Simulation summary

## Ba3ScTi2O9 [P-3m1]
r2SCAN meta-GGA results
ω_p: 1.38 eV
Fermi velocity v_F (rms): 1.70 ×10⁵ m/s
interconnect figure of merit ρλ: 47.0 ×10⁻¹⁶ Ω m²
minimum unscreened plasma frequency: 1.04 eV
largest principal plasma frequency: 1.52 eV
resistivity–mean free path product along the best axis: 39.0 ×10⁻¹⁶ Ω m²

## Nb2FeRuSb2 [#6]
r2SCAN meta-GGA results
avg. Bader charge (Nb): 1.17 e
avg. Bader charge (Fe): -0.67 e
avg. Bader charge (Ru): -1.11 e
avg. Bader charge (Sb): -0.28 e

## Y2CoPt3Si4 [#115]
r2SCAN meta-GGA results
3p-projected electron count per Si site in the occupied bands: 2.9
occupied Si 3p band center relative to the Fermi level: -4.20 eV

## LaPt3As [P4/nmm]
r2SCAN meta-GGA results
theoretical bandgap energy: 0.00 eV